{"compound": "orthorhombic SrLaGa3O7", "space_group": "Cmm2", "method": "DFT (r2SCAN)", "electron effective mass m_n* (density of states) [m_0]": 0.40, "conduction-band effective DOS at 300 K [per cm³]": 6.4e+18, "energy distance from the lowest conduction band to the next [eV]": 1.34, "hole eff. mass [m_0]": 2.5, "effective hole mass for density of states calculations [m_0]": 3.0, "effective density of states for holes at T = 300 K [per cm³]": 1.3e+20}
{"compound": "monoclinic La2PdPt", "space_group": "P2_1/m", "method": "DFT (r2SCAN)", "CIE L*": 72, "colour parameter a*": 4, "CIELAB yellow-blue coordinate b*": 2, "chroma (C*_ab)": 4}
{"compound": "Sr2Au7In2", "space_group": "C2/m", "method": "DFT (r2SCAN)", "hyperbolic window width [eV]": 0.00, "average interband ε₂ between 800 and 2500 nm": 43}
{"compound": "triclinic C6H16F2N4O2", "space_group": "P1", "method": "r2SCAN+rVV10", "elastic constant C24 [GPa]": 0.6, "elastic constant C25 [GPa]": -0.8, "elastic constant C26 [GPa]": 0.7, "elastic constant C34 [GPa]": -0.3, "elastic constant C35 [GPa]": -5.3, "elastic constant C36 [GPa]": 0.6}
{"compound": "hexagonal ZrFe4B", "space_group": "P6/mmm", "method": "DFT (r2SCAN)", "computed E_g [eV]": 0.00}
{"compound": "trigonal Ba3Fe2SnO9", "space_group": "P-3m1", "method": "r2SCAN+U", "shear modulus μ [GPa]": 90.5, "modulus of elasticity [GPa]": 224, "transverse contraction ratio": 0.24, "density [g/cm3]": 6.69, "bulk modulus (K) [GPa]": 144, "universal anisotropy": 0.19}
{"compound": "orthorhombic LuMnPO", "space_group": "Pmc2_1", "method": "DFT (r2SCAN)", "Néel point [K]": 218, "mean-field transition temperature T_MF [K]": 431, "Weiss temperature θ_W [K]": -675, "magnon energy bandwidth [meV]": 43, "maximum magnon velocity [km/s]": 16, "smallest spin wave velocity [km/s]": 8.8}
{"compound": "tetragonal ordered CaIn0.5Ga1.5Al2", "space_group": "P-4m2", "method": "DFT (r2SCAN)", "EFG V_zz (Ca) [×10²¹ V/m²]": 0.82, "η_Q(Ca)": 0.10, "magnitude of the Ca quadrupole coupling constant [MHz]": 0.807, "Ca NQR frequency ν_NQR (highest line) [MHz]": 0.173, "EFG V_zz (In) [×10²¹ V/m²]": -9.60, "η_Q(In)": 0.00}
{"compound": "Cu2MnS3", "space_group": "Fdd2", "method": "DFT (r2SCAN)", "site-projected magnetic moment of Mn [μB]": 3.64}
{"compound": "monoclinic PtCrSe4", "space_group": "C2/m", "method": "r2SCAN+rVV10", "platinum 5d density of states at the Fermi energy per eV per platinum atom": 0.16, "chromium 3d density of states at the Fermi energy per eV per chromium atom": 0.28, "selenium 4p density of states at the Fermi energy per eV per selenium atom": 0.45}
{"compound": "CsCl-type TbMg", "method": "DFT (r2SCAN)", "unscreened Drude ħω_p [eV]": 3.79, "energy of the lowest-lying plasmon [eV]": 4.71, "spectral width of the transmission window above the plasmon [eV]": 0.00, "−ε′/ε″ (633 nm)": 0.09, "solar absorptance of an opaque sample [%]": 43, "light transmittance τ_v of a 10 nm layer [%]": 26}
{"compound": "orthorhombic ordered Fe7Ga0.5Al0.5", "space_group": "Cmmm", "method": "DFT (r2SCAN)", "iron 3d density of states at the Fermi energy per eV per iron atom": 0.51, "gallium 4s density of states at the Fermi energy per eV per gallium atom": 0.041, "gallium 4p density of states at the Fermi energy per eV per gallium atom": 0.24, "aluminum 3p density of states at the Fermi energy per eV per aluminum atom": 0.21}